DFT results

When Ti3Al (P63/mmc) is calculated with DFT-r2SCAN, the net magnetic moment is 0.00 μB/atom.
When Cu3Sb (Fm-3m) is calculated with DFT-r2SCAN, the net magnetic moment is 0.00 μB/atom.
When Cs2K2Au2O (I4/mmm) is calculated with DFT-r2SCAN, the net magnetic moment is 0.00 μB/atom.
We ran DFT-r2SCAN on K2RhHfO6 (Fm-3m) and found that its largest atomic moment is 1.07 μB, its magnetisation is 0.00 T, its size of the spin polarisation at Fermi level is 0.0 % and its lead of parallel spins over the best other order is -72.6 meV per magnetic atom.